Calculated properties

| crystal | symmetry | case | theory | remark | result |
|---|---|---|---|---|---|
| a Si dangling bond (backed by three Si) near the interface of Al2O3 on Si(001) | - | 0.5 Å into the Si from interface 2, the lower (001) face of Si against Al2O3, total charge 0, reaction: among the atoms of Si• + HCl, a step that breaks O-H | r2SCAN+rVV10 | one path at one site in one model; the start was held apart, and is no minimum; the path dips below its end; the start differs between HSE06 and r2SCAN; not checked against measurements | ΔE = E_final − E_initial 0.17 eV |
| InP(110) slab, initially bare, with I surface coverage of 2.7 atoms per square nanometre | - | reaction 1/2 I2(g) → I(surface), 1.47 nm² cell | r2SCAN+rVV10 | this method missed its lab check on metals; a rebuilt layer, which a real surface needn't reach | avg. reaction energy, zero to current coverage -1.45 eV; average ΔE of reaction over the coverage range from 1.4 per nm² to the present coverage -1.70 eV |
| outward migration of H at the FM Ni(111) surface | - | the most weakly bound atom of an adsorbed layer of 14.7 H atoms/nm² (7 per cell), with the others left on the surface, from its most stable site 2.15 to 4.3 Å deep to that up to 2.15 Å deep | RPBE on rescaled rev-vdW-DF2 geometries | not checked against measurements | zero-point-exclusive overall barrier height 0.42 eV |
| reaction Ir(MeCp)(chd)* → Ir(cyclo[C(CH2)CHCHCHCH])(chd)* + H* on Ir(100) | - | chd: 1,3-cyclohexadiene | rev-vdW-DF2 | this method puts whole depositions too far uphill; an adsorbate's ring lies on the surface, and has nearly left its metal | reaction energy relative to isolated adsorbed species, without coadsorbate interactions -1.39 eV |
| hexagonal GeO₂ | - | substitutional B on the Ge site, net spin 2 μB at charge +1 and 1 μB at charge 0, in a metastable form at charge 0 | HSE06 | the same atoms are lower as another defect; such values missed their lab check | Franck–Condon relaxation energy in charge state +1 after a vertical transition from charge state 0 0.86 eV; SHR in charge state +1, from the geometry of charge state 0 24; effective phonon energy at charge +1, +1/0 configuration coordinate 27 meV; Franck–Condon relaxation energy in charge state 0 after a vertical transition from charge state +1 1.14 eV; SHR in charge state 0, from the geometry of charge state +1 33; effective phonon energy at charge 0, +1/0 configuration coordinate 28 meV |
| fluorinated α-Al2O3(0001), with 15.3 F per nm² | - | ligand transfer F* + SiCl4 → Cl* + SiFCl3, which hands Cl to a top Al atom (originally bonded to 3 O and 3 F; already with 2 Cl in place of as many F), 1.37 nm² cell | RPBE//r2SCAN+rVV10 | not checked against measurements; a surface atom is also pulled from its site; the product has a lower form | reaction energy from the separated reactants to the separated products 0.61 eV; product desorption energy -0.71 eV |
| monoclinic HfO2 | P21/c | Sr on Hf's site next to a vacancy of O, charge -1, spin 1/2, on the O site with 3 Hf at a mean 2.08 Å, about C1 symmetry, nucleus: Sr with 6 O at 2.27 to 2.54 Å, part of the defect, 3.74 Å from the atom with the most spin | HSE06 | - | electric quadrupole coupling constant of strontium-87 98.1 MHz; ηQ 0.83; integrated spin magnetization in the atom's Voronoi volume 0.160 electrons; s-projected spin magnetization within the atom's PAW sphere 0.034 electrons; integrated p spin density inside the atomic PAW sphere 0.011 electrons; d contribution to the site's PAW-sphere spin magnetisation 0.037 electrons |
| bixbyite In₂O₃ | Ia3̄ | substitutional Be on the In site, charge +1, spin 1, on the In site with 6 O at a mean 2.19 Å, about C1 symmetry, nucleus: O with 4 In at 2.16 to 2.29 Å, 2.62 Å from the atom with the most spin | HSE06 | a lower, rearranged state exists | isotropic hyperfine interaction with the oxygen-17 nucleus -8.03 MHz; electron–nuclear dipolar coupling constant T for ¹⁷O (A∥ = A_iso + 2T) -8.53 MHz; nuclear quadrupole coupling constant of ¹⁷O -1.26 MHz; ηQ 0.28; integrated spin magnetization in the atom's Voronoi volume 0.096 electrons; s-projected spin magnetization within the atom's PAW sphere 0.003 electrons |
| reaction BBr₃(g) + SiH₂Cl₂(g) → BBr₂SiHCl₂(g) + HBr(g) | - | - | ωB97X-D3(BJ) | - | ΔS_rxn at 298 K and 1 bar 4.2 J/(mol K); ZPE contribution to the enthalpy of reaction -5.7 kJ/mol |
| additional F atom in a-WN | - | mean over cells | r2SCAN | not checked against measurements; a cell of the glass isn't fully settled; the settled glass's own saddles weren't calculated, which makes the barrier unsure; a learned potential made the glass | ZPE contribution to the permeation activation energy, referenced to F₂ molecules in the gas phase 0.03 eV |
| clean Mo(110) | - | band of the C-O stretch of O bonded to C and three Mo (one mode per cell) at the reacting site after the step W(CO)6 → W(CO)5* + CO*, 1.1 nm² cell | PBEsol | such values missed their lab check in r2SCAN+rVV10; the product may have lower forms | harmonic wavenumber 1047 cm-1 |
| GaSb (F-43m) with O on 6.25% of the Sb sites (1.1×10²¹ cm⁻³) | - | periodic array of neutral dopants, at the undoped r2SCAN+rVV10 lattice, site symmetry 3m | r2SCAN | another form is close in energy, and other methods may prefer it | mean normal strain (εxx + εyy + εzz)/3 on freeing the cell -0.880 %; doping-induced linear strain coefficient β (ε = βN) -8.01 Å3 |
| tetragonal (P42/nmc) Hf₀.₅Zr₀.₅O₂ doped with 12.5 at.% Ce (cation basis) | - | clamped to the polar phase's (111) plane at -2% biaxial strain, in its own lowest orientation, one quasi-random Hf14Zr14Ce4O64 cell | r2SCAN+rVV10 | the tetragonal cell is distorted, and is tetragonal only on average | average AIM (Bader) charge of Ce 2.42 e |
| MgO | Fm3̄m | complex formed by substitutional Ga on the Mg site and substitutional Ga on the Mg site, charge -1, spin 1/2, about C2h symmetry, nucleus: Ga with 5 O at 2.13 to 2.44 Å, part of the defect and with the most spin, mean of 2 alike | HSE06 | this charge is never the stable one; the isotropic part lacks core polarization | isotropic hyperfine parameter a(⁶⁹Ga) 5290 MHz; dipolar hyperfine coupling T(⁶⁹Ga) (A∥ = A_iso + 2T) 11.7 MHz |
| Eu-doped polar orthorhombic Hf₀.₅Zr₀.₅O₂ (Pca2₁) with Eu on 12.5% of cation sites and charge-compensating vacancies on 3.12% of O sites | - | stress-free, one quasi-random Hf14Zr14Eu4O62 cell | r2SCAN+rVV10 | - | effective coordination number of O 3.3; average bond length of O 2.146 Å |
| ZnO(101̄0) (wurtzite, P6_3mc, bare surface) | - | ligand transfer O* + SOBr2 → O-SOBr* + Br*, which hands Br to a top Zn atom (originally bonded to 3 O), 1.34 nm² cell | RPBE//r2SCAN+rVV10 | not checked against measurements; a higher saddle may lie on the way; a lower path may exist; other bonds change too; the saddle covers only a later part of the step | activation energy from the initial state 0.05 eV; ETS − E_separated reactants -1.81 eV |
| HfC | Fm3̄m | interstitial F diffusion, at rest F takes a site of C and pushes that atom out, at the highest saddle for diffusion in three dimensions, F next to 1 C | r2SCAN | rough, from a coarse k-mesh | defect relaxation volume 12.6 Å3 |
| decomposition of Si₂H₆* to SiH₃SiH₂* + H* over Co/Si-terminated CoSi(100) in the presence of coadsorbed CO (3.4 nm⁻²) | - | 1.17 nm² cell | optB88-vdW//rev-vdW-DF2 | the same calculation in rev-vdW-DF2 missed its lab check on clean surfaces' barriers; no saddle was found on the path; the clean surface's value is doubtful | coverage-induced shift of the proposed path's energy maximum (vs. clean surface, gas-phase reference) -0.30 eV |
| aqueous-phase hydrolysis of the In-P linkage by H₃O⁺ in the In(OH)₂(H₂O)-PH₂ cluster representing InP | - | 1 further explicit water, etchant at 1 mol/L, hydrolysis | DLPNO-CCSD(T)/CBS//B3LYP-D4 plus ωB97M-V/SMD solvation | this method missed its lab check; the metal has fewer neighbors than in many solids, so may react far more easily than its film; the metal may hold too few waters; with so few waters the barrier may be far off; ωB97M-V's barriers on metals are below measured ones | effective activation Gibbs energy at 25 °C (maximum rise above the lowest preceding minimum, reactants included) 110.8 kJ/mol; log10(k_Eyring/s⁻¹) per bond at 25 °C with 1 mol/L etchant -6.6 |
| Aurivillius-phase SrBi₂Ta₂O₉ | Cmc2₁ | substitutional Ba on the Bi site, in the growth that favours it most, with chemical potentials relative to the elements of -5.52 eV for Ba and -1.56 eV for Bi | r2SCAN with HSE06 band edges | not converged with the cell's size; not checked against measurements | ΔEf(q = +3) with the Fermi energy at the VBM -1.49 eV; ΔEf(q = +1) with the Fermi energy at the VBM 0.37 eV; ΔEf(q = -1) with the Fermi energy at the VBM 2.22 eV |
| ordered In₀.₇₅Al₀.₂₅As | P4̄3m | substitutional Ca on the In site, an ordered alloy | r2SCAN+rVV10 with HSE06 band edges | a further charge may be stable; this method missed its lab check | most positive stable charge state 0.00 e; lowest stable net charge -1 e |
| Ge-I | - | complex formed by a substitutional N impurity and an O interstitial, at the measured lattice, charge 0, spin 1/2, about C1 symmetry, nucleus: Ge with 4 Ge at 2.45 Å, 4.03 Å from the atom with the most spin, the lower in isotropic coupling's size of 2 such | DD-PBE0 on HSE06 geometries | - | integrated spin magnetization in the atom's Voronoi volume 0.037 electrons |
| Ge–Ge bond rupture on H₂O attack in aqueous medium (germanium represented by the cluster Ge(GeH₃)(OH)₂–GeH₃) | - | no further explicit waters, etchant at 1 mol/L, direct path with no adduct | LC-ωPBE-D3(BJ)/SMD//B3LYP-D4 | this method missed its lab check; the change with temperature is unreliable; ωB97M-V's barriers for Ge and SiGe are far above those from measured etch rates | log10 of the reaction rate per bond in 1/s from the Eyring equation for pure water at 80 °C -14.9; log10 of the reaction rate per bond in 1/s from the Eyring equation for pure water at 160 °C -10.5 |
| β-Ga₂O₃ | - | complex formed by substitutional Fe on the Ga site and substitutional Mg on the Ga site, charge +1, spin 3/2, on the Ga site with 6 O at a mean 2.00 Å and the Ga site with 6 O at a mean 2.00 Å, about C1 symmetry, nucleus: O with 1 Fe at 1.83 Å and 2 Ga at 1.91 to 2.05 Å, 1.83 Å from the atom with the most spin | r2SCAN on HSE06 geometries | the ground state is unsure | nuclear quadrupole coupling constant of ¹⁷O -5.56 MHz; integrated spin magnetization in the atom's Voronoi volume 0.103 electrons |
| wurtzite GaN | P6₃mc | complex formed by substitutional Be on the Ga site and a Ga vacancy defect, charge -2, spin 1, about C1 symmetry, nucleus: Ga with 4 N at 1.92 to 1.95 Å, 3.94 Å from the atom with the most spin | HSE06 | the isotropic part lacks core polarization | gallium-69 hyperfine parameter along the principal axis of weakest coupling -45.9 MHz; ⁶⁹Ga A-tensor eigenvalue of intermediate magnitude -50.1 MHz; ⁶⁹Ga A-tensor eigenvalue of largest magnitude -51.7 MHz |
| defect complex of an oxygen vacancy and an added sulfur atom near the a-Al₂O₃/a-InGa₃Zn₂O₈ heterointerface | - | 0.7 Å into the amorphous Al2O3 from interface 1 | HISS | one site in one model; a lower state of another sort isn't counted; a lower structure may be missing; the passivant doesn't stay bonded at the defect; includes a wider rearrangement of the stack; an unsure charge correction; not checked against measurements | passivation energy E_pass (orthorhombic S₈ reference, negative = exothermic) at midgap Fermi level of amorphous InGa₃Zn₂O₈ -1.57 eV; passivation reaction energy ΔE (reactant H₂S, product H₂, negative if exothermic), EF at amorphous InGa₃Zn₂O₈ midgap -1.07 eV |
| layered hexagonal (held flat) GaN with Li on 8.33% of the cation sites and Zr on 16.7% of the cation sites | - | stress-free, one quasi-random Ga36Zr8Li4N48 cell | r2SCAN+rVV10 | - | average AIM (Bader) charge of Ga 1.68 e; average AIM (Bader) charge of Zr 2.33 e; average AIM (Bader) charge of Li 0.88 e; average AIM (Bader) charge of N -1.72 e |
| Si(110) surface with each topmost Si atom bonded to one F atom | - | etch step (*Si)(*SiF)SiF2 + H(g) → (*SiF)SiHF2 + *Si• (H• breaking the Si-Si back bond; once the site has reacted with 1 F2), 1.25 nm² cell | rev-vdW-DF2//r2SCAN+rVV10 | not checked against measurements | energy change on forming the product from the separated reactants -2.05 eV |
| ScAl | Pm3̄m | freestanding 0.49 nm (111) film, 5 atomic layers, both faces Al-terminated, 300 K, current along [10-1] | r2SCAN | not checked against measurements; partly reconstructed from the ideal cut; magnetic here, unlike the bulk, perhaps spuriously; functionals differ widely on its moments | ballistic Landauer conductance per unit width at μ − EF = -0.2 eV 2.31 G₀/nm; ballistic Landauer conductance per unit width at μ − EF = -0.1 eV 2.61 G₀/nm; ballistic Landauer conductance per unit width at μ − EF = +0.1 eV 2.91 G₀/nm; ballistic Landauer conductance per unit width at μ − EF = +0.2 eV 3.45 G₀/nm |
| Pd₂Al₃ | P3̄m1 | - | PBEsol on rescaled r2SCAN geometries | not checked against measurements | ballistic conductance per cross-sectional area of the bulk crystal for [112̄0] transport at 300 K 0.558 ×10¹⁵ S/m² |
| Al(iPr-amd) adsorbed on Al-terminated Ni2Al3(10-11) | - | iPr-amd: N,N'-diisopropylacetamidinate | rev-vdW-DF2 | - | minimum Al(ads)-Al(surf) bond distance 2.50 Å; shortest interfacial C–Al bond, adsorbate C to surface Al 2.08 Å; shortest interfacial N–Al bond, adsorbate N to surface Al 2.03 Å; length of the Al–C bond in the adsorbed state 2.51 Å; r_max(C–C), adsorbate-internal bonds 1.54 Å; length of the Al–N bond in the adsorbed state 1.99 Å |
| *Pt(CO) → *Pt + *CO on Pt(111) | - | - | rev-vdW-DF2 | this method missed its lab check | activation barrier relative to the adsorbed reactant 0.58 eV |